Simulation summary

With r²SCAN+rVV10, we obtain for the B_Al–Sc_Al defect pair at the (11-20) 180° domain wall in wurtzite AlN (inversion boundary with armchair geometry, translated as a flat plane, one defect of charge 0 per 107 Å² of boundary, on sites (0.333, 0.667, 0) and (-0.667, -0.333, 0) of the nonpolar prototype cell) (remark: not checked against measurements) a highest overall energy barrier for domain-wall motion past the defect in the easier direction of 2.292 eV, a largest overall uphill energy for the domain wall to get past the defect, harder of the two directions of 2.292 eV and an energy barrier for moving the defect-free domain wall over the same wall area of 2.042 eV. Calculations on a vacancy of oxygen at the 180-degree domain wall on (100) in polar orthorhombic (Pca21) Hf0.5Zr0.5O2 (tetragonal mode preserved across the wall, polar layers in registry, layered cation order along c, q = +2, defect at (0.25, 0.25, 0.25) in the nonpolar parent cell, 4-fold coordinated O site, one defect per 51 Å² of wall, wall motion with O remaining in its cation tetrahedron) with PBEsol on r²SCAN+rVV10 geometries (remark: not checked against measurements; the periodic cell distorts the wall's potential step; the wall slides freely from some places; the fixed cell favours places midway through a step; depends on the cell's width; uncorrected for its images' field, which can attract the wall) yield a highest overall energy barrier for domain-wall motion past the defect in the easier direction of 0.774 eV and a largest overall uphill energy for the domain wall to get past the defect, harder of the two directions of 0.825 eV. Calculations on Sc in place of Al paired with Sc in place of Al at the 180° domain wall on (21-30) in wurtzite AlN (an IDB* with a kink every 2½ cells, whose step moves those kinks, charge 0, defect at (0.333, 0.667, 0) and (-0.667, -0.333, 0) of the non-polar parent's cell, one defect per 82 Å² of wall) with LDA on r²SCAN+rVV10 geometries (remark: not checked against measurements) yield a highest overall energy barrier for domain-wall motion past the defect in the easier direction of 1.057 eV, a largest overall uphill energy for the domain wall to get past the defect, harder of the two directions of 1.065 eV and an energy barrier for moving the defect-free domain wall over the same wall area of 0.976 eV. With r²SCAN on r²SCAN+rVV10 geometries, we obtain for a vacancy of oxygen at the 180-degree domain wall on (100) in polar orthorhombic (Pca21) ZrO2 (with the tetragonal pattern reversed and the polar layers in register, charge 0, defect at (0.25, 0.75, 0.25) of the non-polar parent's cell, 3-fold O site, one defect per 51 Å² of wall, wall moving with oxygen crossing the cation plane) (remark: not checked against measurements; the wall slides freely from some places) a highest overall energy barrier for domain-wall motion past the defect in the easier direction of 0.421 eV and a largest overall uphill energy for the domain wall to get past the defect, harder of the two directions of 0.457 eV. With r²SCAN on r²SCAN+rVV10 geometries, we obtain for Sc_Ga–Sc_Ga pair at the 180° (21-30) domain wall in wurtzite GaN (IDB* wall with one kink per 2.5 unit cells, moving by kink propagation, q = 0, defect sites (0.333, 0.667, 0) and (-0.333, 0.333, -0.5) in the non-polar parent cell, wall area per defect 87 Å²) (remark: not checked against measurements) a highest overall energy barrier for domain-wall motion past the defect in the easier direction of 1.389 eV, a largest overall uphill energy for the domain wall to get past the defect, harder of the two directions of 1.393 eV and an energy barrier for moving the defect-free domain wall over the same wall area of 1.135 eV. Calculations on an Al_Hf–V_O pair at the 180° domain wall lying in the (010) plane of the polar o-phase (Pca2₁) of HfO2 (tetragonal order retained and polar layers in registry across the DW, defect charge +1, sites (0, 0, 0) and (-0.25, -0.25, 0.25) of the nonpolar reference cell, O site coordination 3, 1 pair/53 Å² of DW, DW propagation by intra-tetrahedral O displacement) with r²SCAN on r²SCAN+rVV10 geometries (remark: not checked against measurements; the wall slides freely from some places; uncorrected for its images' field, which can attract the wall) yield a highest overall energy barrier for domain-wall motion past the defect in the easier direction of 1.368 eV and a largest overall uphill energy for the domain wall to get past the defect, harder of the two directions of 1.509 eV. With PBEsol on r²SCAN+rVV10 geometries, we obtain for a vacancy of oxygen at the 180-degree domain wall on (100) in polar orthorhombic (Pca21) HfO2 (with the tetragonal pattern reversed and the polar layers in register, charge +2, defect at (0.25, 0.25, 0.25) of the non-polar parent's cell, 4-fold O site, one defect per 51 Å² of wall, wall moving with oxygen crossing the cation plane) (remark: not checked against measurements; the wall slides freely from some places; uncorrected for its images' field, which can attract the wall) a highest overall energy barrier for domain-wall motion past the defect in the easier direction of 0.443 eV and a largest overall uphill energy for the domain wall to get past the defect, harder of the two directions of 0.448 eV. Calculations on Mg_Zn–Mg_Zn pair at the 180° (21-30) domain wall in wurtzite ZnO (IDB* wall with one kink per 2.5 unit cells, moving by kink propagation, q = 0, defect sites (0.333, 0.667, 0) and (-0.333, 0.333, -0.5) in the non-polar parent cell, wall area per defect 89 Å²) with PBEsol on r²SCAN+rVV10 geometries (remark: not checked against measurements) yield a highest overall energy barrier for domain-wall motion past the defect in the easier direction of 0.504 eV, a largest overall uphill energy for the domain wall to get past the defect, harder of the two directions of 0.504 eV and an energy barrier for moving the defect-free domain wall over the same wall area of 0.482 eV. With PBEsol on r²SCAN+rVV10 geometries, we obtain for the O_N–V_Ga complex at the 180° domain wall parallel to (10-10) in wz-GaN (IDB* zigzag boundary, defect charge q = -2, at (0.333, 0.667, 0) and (-0.333, 0.333, 0) in units of the non-polar parent's lattice vectors, sheet density of one defect per 99 Å², wall translated with a flat profile) (remark: not checked against measurements; uncorrected for its images' field, which can attract the wall) a highest overall energy barrier for domain-wall motion past the defect in the easier direction of 3.985 eV and a largest overall uphill energy for the domain wall to get past the defect, harder of the two directions of 4.039 eV. With r²SCAN+rVV10, we obtain for substitutional Si_Hf defect at the (100) 180° domain wall of Pca2_1 Hf0.5Zr0.5O2 (tetragonal pattern preserved, polar layers aligned, layered cation ordering alternating along c, charge state 0, defect at (0, 0, 0) in the nonpolar parent cell, one defect per 51 Å² of wall area, wall motion with O remaining inside its cation tetrahedron) (remark: not checked against measurements; the defect partly reverses its neighbours; the wall slides freely from some places; the fixed cell favours places midway through a step; depends on the cell's width) a highest overall energy barrier for domain-wall motion past the defect in the easier direction of 0.650 eV and a largest overall uphill energy for the domain wall to get past the defect, harder of the two directions of 0.664 eV. Calculations on an La_Hf–V_O pair at the 180° domain wall lying in the (100) plane of the polar o-phase (Pca2₁) of HfO2 (with the tetragonal pattern reversed and the polar layers in register, charge +1, defect at (0, 0, 0) and (0.25, -0.25, -0.25) of the non-polar parent's cell, 3-fold O site, one defect per 51 Å² of wall, wall moving with oxygen crossing the cation plane) with LDA on r²SCAN+rVV10 geometries (remark: not checked against measurements; the wall slides freely from some places; uncorrected for its images' field, which can attract the wall) yield a highest overall energy barrier for domain-wall motion past the defect in the easier direction of 1.067 eV and a largest overall uphill energy for the domain wall to get past the defect, harder of the two directions of 1.361 eV. With HSE06 on r²SCAN+rVV10 geometries, we obtain for substitutional La_Zr defect at the (100) 180° domain wall of Pca2_1 ZrO2 (defect at (0, 0, 0) of the nonpolar prototype cell, charge state -1, one per 51 Å² of a wall that preserves the tetragonal pattern and polar-layer registry and moves with each O staying in its cation tetrahedron) (remark: not checked against measurements; the wall slides freely from some places; the fixed cell favours places midway through a step; depends on the cell's width; uncorrected for its images' field, which can attract the wall) a highest overall energy barrier for domain-wall motion past the defect in the easier direction of 0.365 eV and a largest overall uphill energy for the domain wall to get past the defect, harder of the two directions of 0.370 eV. Calculations on an Y_Hf–V_O pair at the 180° domain wall lying in the (010) plane of the polar o-phase (Pca2₁) of HfO2 (tetragonal order retained and polar layers in registry across the DW, defect charge +1, sites (0, 0, 0) and (-0.25, -0.25, 0.25) of the nonpolar reference cell, O site coordination 3, 1 pair/53 Å² of DW, DW propagation by intra-tetrahedral O displacement) with r²SCAN+rVV10 (remark: not checked against measurements; the wall slides freely from some places; only estimated from the clean wall's barrier; uncorrected for its images' field, which can attract the wall) yield a highest overall energy barrier for domain-wall motion past the defect in the easier direction of 1.515 eV and a largest overall uphill energy for the domain wall to get past the defect, harder of the two directions of 1.624 eV. Calculations on Al in place of Hf paired with a vacancy of O at the 180° domain wall on (100) in polar orthorhombic (Pca21) Hf0.5Zr0.5O2 (with the tetragonal pattern kept and the polar layers in register, cations ordered in planes that alternate along c, charge +1, defect at (0, 0, 0) and (0.25, -0.25, -0.25) of the non-polar parent's cell, 3-fold O site, one defect per 51 Å² of wall, wall moving with oxygen staying in its cation tetrahedron) with HSE06 on r²SCAN+rVV10 geometries (remark: not checked against measurements; the wall slides freely from some places; the fixed cell favours places midway through a step; depends on the cell's width; uncorrected for its images' field, which can attract the wall) yield a highest overall energy barrier for domain-wall motion past the defect in the easier direction of 0.623 eV and a largest overall uphill energy for the domain wall to get past the defect, harder of the two directions of 1.169 eV. Calculations on the O_N–V_Al complex at the 180° domain wall parallel to (21-30) in wz-AlN (IDB* wall with one kink per 2.5 unit cells, moving by kink propagation, q = -2, defect sites (0.333, 0.667, 0) and (-0.333, 0.333, 0) in the non-polar parent cell, wall area per defect 82 Å²) with LDA on r²SCAN+rVV10 geometries (remark: not checked against measurements; uncorrected for its images' field, which can attract the wall) yield a highest overall energy barrier for domain-wall motion past the defect in the easier direction of 1.646 eV and a largest overall uphill energy for the domain wall to get past the defect, harder of the two directions of 1.735 eV. With r²SCAN+rVV10, we obtain for an La_Hf–V_O pair at the 180° domain wall lying in the (110) plane of the polar o-phase (Pca2₁) of Hf0.5Zr0.5O2 (with the tetragonal pattern reversed and the polar layers in register, cations ordered in planes that alternate along c, charge +1, defect at (0, 0, 0) and (0.25, -0.25, 0.25) of the non-polar parent's cell, 3-fold O site, one defect per 74 Å² of wall, wall moving with oxygen crossing the cation plane) (remark: not checked against measurements; the defect changes its form as the wall passes; a layer can be half reversed, so the wall's places are only nominal; depends on the cell's width; a well on the path isn't counted; uncorrected for its images' field, which can attract the wall) a highest overall energy barrier for domain-wall motion past the defect in the easier direction of 1.306 eV and a largest overall uphill energy for the domain wall to get past the defect, harder of the two directions of 1.306 eV. Calculations on Si in place of Hf at the 180° domain wall on (100) in polar orthorhombic (Pca21) HfO2 (with the tetragonal pattern kept and the polar layers in register, charge 0, defect at (0.5, 0, 0.5) of the non-polar parent's cell, one defect per 51 Å² of wall, wall moving with oxygen staying in its cation tetrahedron) with LDA on r²SCAN+rVV10 geometries (remark: not checked against measurements; the wall slides freely from some places; the fixed cell favours places midway through a step; depends on the cell's width; a well on the path isn't counted) yield a highest overall energy barrier for domain-wall motion past the defect in the easier direction of 1.439 eV and a largest overall uphill energy for the domain wall to get past the defect, harder of the two directions of 1.441 eV. Calculations on Ta in place of Hf paired with N in place of O at the 180° domain wall on (010) in polar orthorhombic (Pca21) HfO2 (tetragonal order retained and polar layers in registry across the DW, defect charge 0, sites (0, 0, 0) and (0.25, -0.25, 0.25) of the nonpolar reference cell, O site coordination 3, 1 pair/53 Å² of DW, DW propagation by intra-tetrahedral O displacement) with LDA on r²SCAN+rVV10 geometries (remark: not checked against measurements) yield a highest overall energy barrier for domain-wall motion past the defect in the easier direction of 0.299 eV, a largest overall uphill energy for the domain wall to get past the defect, harder of the two directions of 0.773 eV and an energy barrier for moving the defect-free domain wall over the same wall area of 0.191 eV. Calculations on Mg_Al–V_N pair at the 180° (10-10) DW in wurtzite-phase AlN (IDB* zigzag boundary, defect charge q = +2, at (0.333, 0.667, 0) and (-0.333, 0.333, 0) in units of the non-polar parent's lattice vectors, sheet density of one defect per 93 Å², wall translated with a flat profile) with r²SCAN on r²SCAN+rVV10 geometries (remark: not checked against measurements; uncorrected for its images' field, which can attract the wall) yield a highest overall energy barrier for domain-wall motion past the defect in the easier direction of 3.687 eV and a largest overall uphill energy for the domain wall to get past the defect, harder of the two directions of 4.000 eV. Calculations on an Y_Zr–V_O pair at the 180° domain wall lying in the (100) plane of the polar o-phase (Pca2₁) of ZrO2 (tetragonal order retained and polar layers in registry across the DW, defect charge +1, sites (0, 0, 0) and (0.25, -0.25, 0.25) of the nonpolar reference cell, O site coordination 3, 1 pair/51 Å² of DW, DW propagation by intra-tetrahedral O displacement) with PBEsol on r²SCAN+rVV10 geometries (remark: not checked against measurements; the defect changes its form as the wall passes; a layer can be half reversed, so the wall's places are only nominal; the wall slides freely from some places; the fixed cell favours places midway through a step; depends on the cell's width; uncorrected for its images' field, which can attract the wall) yield a highest overall energy barrier for domain-wall motion past the defect in the easier direction of 0.625 eV and a largest overall uphill energy for the domain wall to get past the defect, harder of the two directions of 0.717 eV. With r²SCAN on r²SCAN+rVV10 geometries, we obtain for the Mg_Al–Hf_Al defect pair at the (11-20) 180° domain wall in wurtzite AlN (inversion boundary with armchair geometry, translated as a flat plane, one defect of charge 0 per 107 Å² of boundary, on sites (0.333, 0.667, 0) and (-0.667, -0.333, 0) of the nonpolar prototype cell) (remark: not checked against measurements) a highest overall energy barrier for domain-wall motion past the defect in the easier direction of 2.131 eV, a largest overall uphill energy for the domain wall to get past the defect, harder of the two directions of 2.131 eV and an energy barrier for moving the defect-free domain wall over the same wall area of 2.048 eV. With r²SCAN on r²SCAN+rVV10 geometries, we obtain for tetragonal PbTiO3:Sr (Sr_Pb at a head-to-tail 90° DW, wall plane (101)) (defect charge 0, position (0, 0, 0) in the cell of the nonpolar reference structure, wall area per defect 89 Å²) (remark: not checked against measurements; a lower bound) a highest overall energy barrier for domain-wall motion past the defect in the easier direction of 0.089 eV, a largest overall uphill energy for the domain wall to get past the defect, harder of the two directions of 0.089 eV and an energy barrier for moving the defect-free domain wall over the same wall area of 0.047 eV. Calculations on the B_Ga–Sc_Ga defect pair at the (10-10) 180° domain wall in wurtzite GaN (IDB* zigzag boundary, defect charge q = 0, at (0.333, 0.667, 0) and (-0.667, -0.333, 0) in units of the non-polar parent's lattice vectors, sheet density of one defect per 99 Å², wall translated with a flat profile) with LDA on r²SCAN+rVV10 geometries (remark: not checked against measurements) yield a highest overall energy barrier for domain-wall motion past the defect in the easier direction of 3.706 eV, a largest overall uphill energy for the domain wall to get past the defect, harder of the two directions of 3.706 eV and an energy barrier for moving the defect-free domain wall over the same wall area of 3.459 eV. With PBEsol on r²SCAN+rVV10 geometries, we obtain for Fe in place of Ti paired with a vacancy of O at the head-to-tail 90° domain wall on (101) in tetragonal PbTiO3 (charge +1, defect at (0.5, 0.5, 0.5) and (0.5, 0, 0.5) of the non-polar parent's cell, one defect per 89 Å² of wall) (remark: not checked against measurements; the periodic cell distorts the wall's potential step; uncorrected for its images' field, which can attract the wall; a lower bound) a highest overall energy barrier for domain-wall motion past the defect in the easier direction of 0.311 eV and a largest overall uphill energy for the domain wall to get past the defect, harder of the two directions of 0.362 eV.